{"formula": "URuAl", "sg": "P-62m", "case": "neutral Ru vacancy (next to 6 Al and 3 U), 27-atom cell, from the pure elements", "xc": "LDA", "remark": "doubtful: it includes the strain energy of another functional's geometry", "formation energy [eV]": 2.39}
{"formula": "In5Al2P4Sb3", "sg": "Cm", "case": "neutral Sb vacancy (next to 4 In), 42-atom cell, from the pure elements", "xc": "r²SCAN", "formation energy [eV]": 1.68}
{"formula": "Cs2InCrBr6", "sg": "Fm-3m", "case": "neutral Br vacancy, 30-atom cell, from the pure elements", "xc": "LDA", "remark": "not the ground state; doubtful: it includes the strain energy of another functional's geometry", "formation energy [eV]": 2.34}
{"formula": "hexagonal MgRh6Si4", "sg": "P-6m2", "case": "neutral silicon on the rhodium site (5-fold site), 33-atom supercell, elemental reference states", "xc": "PET-OMat-S (machine-learned potential)", "formation energy [eV]": 1.19}
{"formula": "trigonal Mg3La3Ir2Au", "sg": "P31m", "case": "neutral magnesium interstitial, 27-atom supercell, elemental reference states", "xc": "r²SCAN", "remark": "doubtful: it includes the strain energy of another functional's geometry", "formation energy [eV]": 2.90}
{"formula": "tetragonal FePd3", "sg": "I4/mmm", "case": "neutral palladium vacancy (site 3 of 3), supercell size: 32 atoms, chemical potential limit: Pd-rich", "xc": "r²SCAN", "formation energy [eV]": 1.43}
{"formula": "In7GaSe8", "case": "neutral In vacancy (site 1 of 3) in a sheet, 32-atom cell, from the pure elements", "xc": "PET-OMat-S (machine-learned potential)", "formation energy [eV]": 2.54}
{"formula": "In4Ga4S3Se5", "sg": "P3m1", "case": "neutral Ga interstitial, 48-atom cell, from the pure elements", "xc": "SevenNet-0+D3(BJ) (machine-learned potential)", "formation energy [eV]": 0.65}
{"formula": "orthorhombic NbW2MoB4", "sg": "Amm2", "case": "neutral tungsten vacancy, 24-atom supercell, elemental reference states", "xc": "LDA", "remark": "doubtful: it includes the strain energy of another functional's geometry", "formation energy [eV]": 2.68}
{"formula": "HfTiV2Se8", "case": "neutral Hf-on-V antisite in a sheet, 36-atom cell, from the pure elements", "xc": "PBEsol", "remark": "doubtful", "formation energy [eV]": -1.75}
{"formula": "tetragonal ScZr9In2", "sg": "P4/mmm", "case": "neutral zirconium on the indium site, 24-atom supercell, elemental reference states", "xc": "r²SCAN", "formation energy [eV]": 1.77}
{"formula": "BaSn2F5I", "sg": "Pmma", "case": "neutral Ba vacancy, 36-atom cell, from the pure elements", "xc": "SevenNet-0 (machine-learned potential)", "formation energy [eV]": 6.77}